Computed values

[HSE06 ΔSCF on r2SCAN+rVV10 geometries] am-InGaZnO4 with a surface OH concentration of 6.9 per nm², N atom (in C5H14NOSn; bonded to 2 C and Sn, and to Ga of the surface) of the adsorbed product of the step O-Sn(iPr)(NMe2)2* + H2O → O-Sn(iPr)(NMe2)(OH)* + HNMe2 (earlier: Sn(iPr)(NMe2)3 binds at O-H and loses NMe2 as HNMe2), at a coverage of 0.86/nm² (remark: not checked against measurements; one small patch, and a learned potential made the glass; the surface is metastable, as it has a lower form; the product may have lower forms): core-level N 1s binding-energy shift (relative to N bonded to 2 C and Sn in gaseous Sn(iPr)(NMe2)3) = 0.66 eV
[HSE06 ΔSCF on r2SCAN+rVV10 geometries] hydroxylated β-Ga2O3(010), with 5.8 terminal OH and 5.8 bridging OH per nm², N atom (in C6H18N3Ti; bonded to 2 C and Ti; one of 2 alike) of the adsorbed product of the step O-H* + Ti(NMe2)4 → O-Ti(NMe2)3* + HNMe2, coverage 0.73 per nm² (remark: not checked against measurements; the product may have lower forms): core-level N 1s binding-energy shift (relative to N bonded to 2 C and Ti in gaseous Ti(NMe2)4) = -0.17 eV
[PBEsol ΔSCF on r2SCAN+rVV10 geometries] clean W(110) surface, N atom (bonded to 2 H, and to 2 W of the surface) of intact adsorbed NH2, at a coverage of 0.88/nm² (remark: not checked against measurements; at best metastable, as a reacted form is lower): core-level N 1s binding-energy shift (relative to N bonded to 3 H in gaseous NH3, after adding the adsorbate-free surface's work function) = -2.28 eV
[HSE06 ΔSCF on r2SCAN+rVV10 geometries] α-cristobalite SiO2(101) with 4.9 single silanols per nm², N atom (in C8H19HfN2O2; bonded to 2 C and Hf; one of 2 alike) of the adsorbed product of the step O-Hf(NEtMe)3* + AcOH → O-Hf(NEtMe)2(OAc)* + HNEtMe (earlier: Hf(NEtMe)4 binds at O-H and loses NEtMe as HNEtMe), coverage 0.61 per nm² (remark: not checked against measurements; the product may have lower forms): core-level N 1s binding-energy shift (relative to N bonded to 2 C and Hf in gaseous Hf(NEtMe)4) = -0.07 eV
[HSE06 ΔSCF on r2SCAN+rVV10 geometries] amorphous HfO2 with 6.7 OH per nm², N atom (bonded to 2 C and Hf; accepting an H bond from O) of intact adsorbed HfCp(NMe2)3, coverage 0.84 per nm² (remark: not checked against measurements; one small patch, and a learned potential made the glass; at best metastable, as a reacted form is lower; a bond of the surface opens): core-level N 1s binding-energy shift (relative to N bonded to 2 C and Hf in gaseous HfCp(NMe2)3, a mean over 3 such atoms) = -0.23 eV
[HSE06 ΔSCF] pseudomorphic Al0.25Ga0.75N on GaN(0001), N atom (bonded to 4 Ga at 1.94 to 1.97 Å; 5.1 Å from the defect's centre; 1.0 Å into the Al0.25Ga0.75N from the interface at the Ga face (0001) of GaN) at an N vacancy (charge +1; 6.1 Å into the Al0.25Ga0.75N from the interface at the Ga face (0001) of GaN) in a stack (remark: atoms' shifts narrowly missed their lab check; one small model of the interface; the alloy is an ordered stand-in): core-level N 1s binding-energy shift (relative to the same atom without the defect) = 0.35 eV
[HSE06 ΔSCF on r2SCAN+rVV10 geometries] (NH2 + H)/AlN(10-10) (one Al-NH2 bond per top Al, one N-H bond per top N), N atom (in C6H18N3Sn; bonded to 2 C and Sn; accepting an H bond from N) of the adsorbed product of the step N-H* + Sn(NMe2)4 → N-Sn(NMe2)3* + HNMe2, at a coverage of 1.08/nm² (remark: not checked against measurements; the product may have lower forms): core-level N 1s binding-energy shift (relative to N bonded to 2 C and Sn in gaseous Sn(NMe2)4) = -1.54 eV
[r2SCAN ΔSCF] β-Si3N4 (space group P63/m), N monovacancy adjacent to substitutional Ti on the Si site, charge +3, on the N site with 3 Si at 1.73 Å, atom: N with 2 Si at 1.73 Å and 1 Ti at 1.86 Å, 1.9 Å from the defect (remark: such values missed their lab check): core-level N 1s binding-energy shift (relative to the same site in the perfect crystal) = 0.99 eV, core-level N 1s binding-energy shift (relative to the mean over N's sites in the perfect crystal) = 1.09 eV, initial-state part of the N 1s shift (relative to the same site in the perfect crystal) = 1.48 eV, final-state (screening) part of the N 1s shift (relative to the same site in the perfect crystal) = -0.49 eV
[RPBE ΔSCF on r2SCAN+rVV10 geometries] clean Mo(110) surface, N atom (in C4H11NSi; bonded to 2 C and Si, and to Mo of the surface) of reacted SiH3(NEt2) (split into C4H11NSi (on Mo) and 2 × H (on Mo)), at a coverage of 0.89/nm² (remark: not checked against measurements; other products may be lower): core-level N 1s binding-energy shift (relative to N bonded to 2 C and Si in gaseous SiH3(NEt2), after adding the adsorbate-free surface's work function) = -0.45 eV
[HSE06 ΔSCF on r2SCAN+rVV10 geometries] OH-terminated m-ZrO2(001) (7.5 bridging OH nm⁻²), N atom (in C6H16HfN2; bonded to 2 C and Hf) of the adsorbed product of the step O-H* + O-Hf(NEtMe)3* → (O)2Hf(NEtMe)2* + HNEtMe (earlier: Hf(NEtMe)4 binds at O-H and loses NEtMe as HNEtMe), at a coverage of 0.93/nm² (remark: not checked against measurements; the product may have lower forms): core-level N 1s binding-energy shift (relative to N bonded to 2 C and Hf in gaseous Hf(NEtMe)4) = -0.17 eV
[r2SCAN ΔSCF on r2SCAN+rVV10 geometries] bare Si(100), with buckled dimers (p(2×2)), N atom (bonded to 2 C and Ta) of intact adsorbed Ta(NtBu)(NEt2)3, coverage 0.42 per nm² (remark: not checked against measurements; at best metastable, as a reacted form is lower): core-level N 1s binding-energy shift (relative to N bonded to 2 C and Ta in gaseous Ta(NtBu)(NEt2)3) = 0.49 eV, initial-state part of the N 1s shift (relative to N bonded to 2 C and Ta in gaseous Ta(NtBu)(NEt2)3) = 2.01 eV, final-state (screening) part of the N 1s shift (relative to N bonded to 2 C and Ta in gaseous Ta(NtBu)(NEt2)3) = -1.52 eV
[PBEsol ΔSCF on r2SCAN+rVV10 geometries] hydroxylated (001) surface of anatase TiO2 with 4.7 terminal OH groups per nm², N atom (bonded to C and N, and to Ti of the surface) of intact adsorbed 1,2,4-triazole, at a coverage of 0.78/nm² (remark: not checked against measurements; the real surface's full reconstruction is left out): core-level N 1s binding-energy shift (relative to N bonded to C and N in gaseous triazole) = -0.12 eV
[PBEsol ΔSCF on r2SCAN+rVV10 geometries] clean Al(111) surface, N atom (bonded to 2 C and Si, and to Al of the surface) of intact adsorbed SiH3(NMe2), at a coverage of 0.91/nm² (remark: not checked against measurements): core-level N 1s binding-energy shift (relative to N bonded to 2 C and Si in gaseous SiH3(NMe2), after adding the adsorbate-free surface's work function) = -0.12 eV
[r2SCAN ΔSCF] cubic Y2O3 (space group Ia-3), substitutional Si on the Y site adjacent to substitutional N on the O site, charge -2, on the Y site with 6 O at 2.25 to 2.33 Å, atom: N with 1 Si at 1.72 Å and 3 Y at 2.33 to 2.40 Å, part of the defect (remark: such values missed their lab check): core-level N 1s binding-energy shift (relative to N on O's site at charge -1) = 0.55 eV, initial-state part of the N 1s shift (relative to N on O's site at charge -1) = 0.40 eV, final-state (screening) part of the N 1s shift (relative to N on O's site at charge -1) = 0.15 eV
[HSE06 ΔSCF on r2SCAN+rVV10 geometries] hydroxylated α-Al2O3(0001) surface with 15.3 bridging OH groups per nm², N atom (in C4H13N2Si; bonded to 2 C and Si; accepting an H bond from O; one of 2 alike) of the adsorbed product of the step O-H* + SiH(NMe2)3 → O-SiH(NMe2)2* + HNMe2, at a coverage of 0.73/nm² (remark: not checked against measurements; the product may have lower forms): core-level N 1s binding-energy shift (relative to N bonded to 2 C and Si in gaseous SiH(NMe2)3) = -0.79 eV
[RPBE ΔSCF on r2SCAN+rVV10 geometries] clean Cu(111) surface, N atom (in C8H24N4Ta; bonded to 2 C and Ta; one of 4 alike) of the adsorbed product of the step Ta(NMe2)5 → Ta(NMe2)4* + NMe2*, at a coverage of 1.14/nm² (remark: not checked against measurements; the product may have lower forms; the hole is probably overscreened in this small cell): core-level N 1s binding-energy shift (relative to N bonded to 2 C and Ta in gaseous Ta(NMe2)5, a mean over 5 such atoms, after adding the adsorbate-free surface's work function) = 0.78 eV